We ran optB88-vdW//rev-vdW-DF2 on the dissociation of adsorbed CH3CH(CH3)OH into adsorbed CH3CH(CH3)O and H on Ru(0001) with 1.9 preadsorbed Cp ligands per nm² (lateral cell area: 1.59 nm²) (remark: the same calculation in rev-vdW-DF2 missed its lab check on clean surfaces' barriers; the clean surface's cell may differ in width) and found that its energy of the transition state less that on the clean surface, both relative to the gas is 0.01 eV.

When Al3 Sc1 (Pm-3m, No. 221) (Cu₃Au-type, simple shear on the (001) plane in the [110] direction, other stress components relaxed) is calculated with RPBE, the true shear stress (at 1.4% shear strain) is 0.99 GPa, the true shear stress (at 3.5% shear strain) is 2.41 GPa, the true shear stress (at 7% shear strain) is 4.54 GPa, the true shear stress (at 10.5% shear strain) is 6.50 GPa, the true shear stress (at 14% shear strain) is 8.00 GPa and the true shear stress (at 17.5% shear strain) is 8.73 GPa.

When C on Si's site near the interface of nitrided SiO2 on the polar faces of 4H-SiC (1.1 Å into the 4H-SiC from interface 2, the C face, (000-1), of 4H-SiC against nitrided SiO2, at a site bonded to 2 C + 2 N) is calculated with HSE (remark: one site in one model; includes a wider rearrangement of the stack; its rebonding leaves an atom further out short of a bond; this method missed its lab check; includes rebonding), the vertical level above valence band of 4H-SiC (charge +1 to 0) is 2.55 eV, the relaxation energy after the vertical transition (charge +1 to 0) is 1.36 eV and the mass-weighted displacement ΔQ between the charge states (+1/0) is 8.1 amu^½ Å.

We ran r²SCAN on interstitially incorporated Be in amorphous Ta50N32O18 (atom relaxed after insertion at the largest voids, unweighted mean over sites) (remark: a learned potential made the glass) and found that its magnetic moment of Be (at rest) is 0 μB and its distance from Be to its nearest atom (at rest) is 1.60 Å.

When a V_O–2F complex near the o-Hf0.5Zr0.5O2(100)/a-SiO2 interface (depth in a-SiO2 = 5.7 Å, relative to interface 1) is calculated with HISS (remark: one site in one model; shallow levels aren't counted), the stable charge across the gap of orthorhombic Hf0.5Zr0.5O2 is 0.00 e.

When C on P's site next to interstitial H in zinc-blende InP (F-43m) (charge 0, atom: In with 1 C at 2.22 Å and 3 P at 2.58 to 2.60 Å, 2.2 Å from the defect) is calculated with r2SCAN ΔSCF (remark: such values missed their lab check, which had only other elements; one k-point can split like atoms by about 0.3 eV), the core-level In 3d binding-energy shift (relative to the perfect crystal) is -0.23 eV, the initial-state part of the In 3d shift (relative to the perfect crystal) is -0.29 eV and the final-state (screening) part of the In 3d shift (relative to the perfect crystal) is 0.06 eV.

When a Cl atom (in Cl3H2NW; bonded to W; one of 3 alike) of the adsorbed product of the step O-WCl4* + NH3 → O-WCl3(NH2)* + HCl (earlier: WCl5 binds at O-H and loses Cl as HCl) on OH-terminated α-cristobalite SiO2(101) bearing 4.9 single Si–OH groups per square nanometer (adsorption density 0.61 nm⁻²) is calculated with r2SCAN ΔSCF on r2SCAN+rVV10 geometries (remark: its lab check passed, but had no case like this; the product may have lower forms), the core-level Cl 2p3/2 binding energy (from the vacuum level of the adsorbate-free surface, calibrated to one measured line) is 204.36 eV.

We ran HSE06-D3(BJ)//r2SCAN+rVV10 on the reaction O-H* + ZnEt2 → O-ZnEt* + C2H6 (first ligand exchange) on hydroxylated bixbyite Y2O3(111) with 3.1 bridging OH/nm² (lateral cell area of 1.94 nm²) (remark: not checked against measurements) and found that its adsorption energy before reaction (negative if bound) is -1.58 eV, its reaction energy (from the separated reactants to the separated products) is -1.23 eV, its reaction energy (from the separated reactants to the adsorbed products, before desorption) is -1.49 eV and its desorption energy of the gaseous product is 0.26 eV.

When a Zn atom (neighbours O at 1.91, 1.98, 2.01 and 2.04 Å; nearest metal Ga at 2.87 Å; 2.41 Å from the defect) at interstitial H (charge +1; as a hydroxyl; nearest metals Zn at 2.4 Å, Zn at 2.4 Å, Zn at 2.5 Å, In at 2.8 Å and Ga at 2.8 Å) in amorphous In-Ga-Zn oxide (In:Ga:Zn = 1:3:6) is calculated with LAK ΔSCF on r2SCAN geometries (remark: not checked against measurements; a learned potential made the glass; includes a lasting rearrangement of the glass; without the cell's charged background, about 0.2 eV higher per unit of positive charge), the core-level Zn 2p binding-energy shift (relative to its element's mean in the defect-free film) is 0.10 eV.

We ran transition-state theory with Eckart tunneling on ωB97M-V//ωB97X-D3(BJ) on gas-phase protolytic ligand exchange between MoI4 and CH3CH(CH3)OH forming Mo(CH3CH(CH3)O)I3 and HI (remark: this method missed its lab check on rates) and found that its log10 of the reaction probability per collision (100 °C, high-pressure limit) is -7.3, its log10 of the reaction probability per collision (200 °C, high-pressure limit) is -6.9, its log10 of the reaction probability per collision (300 °C, high-pressure limit) is -6.7 and its log10 of the reaction probability per collision (400 °C, high-pressure limit) is -6.5.

We ran HSE on N on O's site next to N on O's site in HfO2 (Pca21) (in its lowest form at each charge) (remark: the spin is unsure; not checked against measurements) and found that its relaxation volume (charge +2, Fermi level at the valence band top) is 7.8 Å³, its relaxation volume (charge +2, Fermi level at the conduction band bottom) is 10.6 Å³, its slope of the formation energy with tensile biaxial strain in the (001) plane (charge +2, Fermi level at the valence band top) is -105 meV/% and its slope of the formation energy with tensile strain under uniaxial stress along [100] (charge +2, Fermi level at the valence band top) is -28 meV/%.

When a C atom (bonded to 2 H, and to N and Ti of the surface) of intact adsorbed CH2 on bare TiN(100) (coverage 0.86 per nm²) is calculated with r2SCAN on r2SCAN+rVV10 geometries, the Bader charge of C (ground state) is 0.07 e, the Bader charge of C (with the core hole, counting its charge) is -0.84 e and the adsorbate's gain of Bader electrons with the core hole (which overstates the charge transfer) is 1.05.

When an SnS-type monolayer of SnSiSeTe (Si and Se above, Sn and Te below) (relaxed from a polar start) is calculated with HSE06 on r2SCAN+rVV10 geometries (remark: not checked against measurements; another form is lower than the polar one), the in-plane 2D polarization is 478 pC/m, the electrostatic potential step (vacuum above minus below) is -0.766 V and the effective charge of a metal atom over its polar displacement is 4.4 e.

We ran r²SCAN on an O atom (bonded to 2 Ga and 1 Zn; 3.18 Å from the defect) at an O vacancy holding one H (charge -1; as H on metal; the missing O was bonded to 1 Ga and 3 Zn; nearest metals Zn at 1.7 Å, Zn at 1.9 Å, Ga at 2.2 Å, Zn at 2.6 Å and Ga at 3.2 Å) in amorphous Ga-Zn oxide (Ga:Zn = 1:1) (remark: not checked against measurements; a learned potential made the glass; metals trap two of the electrons; without the cell's charged background, about 0.2 eV higher per unit of positive charge; with the core hole its sign may differ) and found that its initial-state O 1s binding-energy shift (relative to its element's mean in the defect-free film) is -0.12 eV and its initial-state O 1s binding-energy shift (relative to the same atom without the defect) is -0.36 eV.

When gaseous Cr(C8H11)2 (C8H11 has SMILES CC1(C)C=C[CH-]C=C1) (from the crystalline phase in P212121 with Z_prim = 4) is calculated with r2SCAN on an unrelaxed geometry taken from a crystal, the energy of the S = 0 state relative to the S = 1 state is 130 kJ/mol and the energy of the S = 2 state relative to the S = 1 state is 219 kJ/mol.

We ran GGA-PBEsol on the band of the symmetric N-C stretch of CH3 bonded to N (3 modes per cell) at the reacting site after the step O-H* + Hf(NMe2)4 → O-Hf(NMe2)3* + HNMe2 on β-Si3N4(0001) surface terminated with 6.0 OH and 6.0 NH per nm² (A_cell = 1.5 nm²) (remark: not checked against measurements; the product may have lower forms; rough, from few k-points) and found that its infrared intensity (per cell, summed over both in-plane directions) is 450 km/mol.

We ran rev-vdW-DF2 on N(CH3)2* on Al/Co-terminated CoAl(110) precovered with 14.3 Al*/nm² (lateral cell area: 0.91 nm²) and found that its shortest bond from adsorbate N to surface Al is 2.01 Å, its C-H bond length within the adsorbate is 1.10 Å and its C-N bond length within the adsorbate is 1.48 Å.

We ran optB88-vdW//rev-vdW-DF2 on CH2C(O)CHC(O)O on Pt(111) (remark: the same calculation in rev-vdW-DF2 missed its lab check) and found that its formation energy (against CH4(g), H2O(g) and H2(g)) is 5.51 eV.

When an O atom (bonded to 1 In, 1 Ga and 2 Zn; 3.04 Å from the defect) at an O vacancy holding one H (charge -1; as H on metal; the missing O was bonded to 1 Ga and 2 Zn; nearest metals Zn at 1.6 Å, Ga at 1.6 Å, Zn at 2.6 Å, Zn at 2.7 Å and Zn at 3.4 Å) in amorphous mixed oxide of indium, gallium and zinc in the atomic proportions 2:1:1 is calculated with LAK on r2SCAN geometries (remark: such values missed their lab check; a learned potential made the glass; it may ionize in a larger cell; metals trap two of the electrons, and in HSE06 such forms are almost never as stable as charge +1), the quadrupole coupling C_Q of ¹⁷O is 2.00 MHz.

When the gas-phase ligand exchange Ti(N(CH3)2)2Cl2 + Si2H6 → TiH(N(CH3)2)Cl2 + CH3N(CH3)SiH2SiH3 is calculated with transition-state theory with Eckart tunneling on PW6B95-D3(BJ)//ωB97X-D3(BJ) (remark: not checked against measurements), the log10 of the rate constant in cm³ molecule⁻¹ s⁻¹ (100 °C, high-pressure limit) is -22.3, the log10 of the rate constant in cm³ molecule⁻¹ s⁻¹ (200 °C, high-pressure limit) is -20.9, the log10 of the rate constant in cm³ molecule⁻¹ s⁻¹ (300 °C, high-pressure limit) is -20.0 and the log10 of the rate constant in cm³ molecule⁻¹ s⁻¹ (400 °C, high-pressure limit) is -19.4.

When a surface Ga atom (bonded to 3 O, and to N of the adsorbate; 0.1 Å below the adsorbate-free surface's top heavy atom) beside the adsorbed product of the step NH3 → NH2* + H* (NH3 dissociates at a bond to H) on bare β-Ga2O3(010) (coverage 0.73 per nm²) is calculated with r2SCAN+rVV10 (remark: the surface is metastable, as it has a lower form; the product may have lower forms), the shortest bond length Ga-O is 1.82 Å, the longest bond length Ga-O is 1.89 Å and the bond length Ga-N (to the adsorbate) is 1.96 Å.

When an ordered monolayer of the amine C12H27N (R-NH2 → RNH2*, R = dodecyl) on bare Au(111) surface (3.92 molecules/nm², 2 per cell) is calculated with BEEF-vdW on rev-vdW-DF2 geometries (remark: this kind of calculation missed its lab check; such changes were mostly too negative; without the herringbone reconstruction), the change in work function on coating is -2.42 eV.

We ran optB88-vdW//rev-vdW-DF2 on Rh(acac)3 on Rh(111) with 11.4 preadsorbed Al atoms per nm² (1.57 nm² cell, acac: acetylacetonate) (remark: the same calculation in rev-vdW-DF2 missed its lab check on clean surfaces; the surface itself rearranges; the layer has a lower arrangement that the search missed; the search may have missed a lower arrangement of the layer) and found that its adsorption energy (negative if bound) is -3.73 eV and its change in adsorption energy from the clean surface (positive if weaker) is -1.22 eV.

We ran r2SCAN on r2SCAN+rVV10 geometries on a Cl atom (in AlCl2; bonded to Al; one of 2 alike) of the adsorbed product of the step O-H* + AlCl3 → O-AlCl2* + HCl on (OH + H)/Ge(100)-(2×1) (one pair per dimer, all OH on one side of the row) (adsorption density 0.78 nm⁻²) (remark: the product may have lower forms) and found that its Bader charge of Cl (ground state) is -0.81 e, its Bader charge of Cl (with the core hole, counting its charge) is 0.04 e, its adsorbate's gain of Bader electrons with the core hole (which overstates the charge transfer) is 0.13 and its range of the initial-state Cl 2p3/2 shifts over the like atoms (highest less lowest) is 0.15 eV.